HSE03 run on cadmium indium vanadium arsenide (Cd2InVAs4) in I-4, (001) plane strained biaxially by +0.75% (remark: doubtful: the k-points may have missed a band edge, or a crossing of bands) finished: calculated Eg^dir = 0.841 eV